{"compound": "clean germanium (001) surface with a 2×1 reconstruction", "system": "reaction SiH3Cl(g) → SiH2Cl* + H* (dissociative adsorption) at neighbouring atoms of two dimers in one row (bare Ge and bare Ge), in-plane supercell area 2.56 nm²", "method": "RPBE//r2SCAN+rVV10", "remark": "not checked against measurements", "adsorption energy of the reactant before it reacts (negative values mean binding) [eV]": 0.26, "reaction energy from separated reactants to product [eV]": -0.59}
{"compound": "(Zn, Mo)-codoped w-AlN with Zn on 6.25% and Mo on 2.08% of cation sites", "system": "stress-free, Al44Zn3MoN48 SQS supercell, one configuration", "method": "HSE06", "remark": "the same calculation in r2SCAN+rVV10 missed its lab check", "electromechanical coupling coefficient k_t² [%]": 6.7}